Calculated properties

Task: estimate the r²SCAN result for LaNi2ZnAl4 (space group Immm, #71).
Answer: color coordinate L* 77, a* -2, CIE b* -2 and C* 2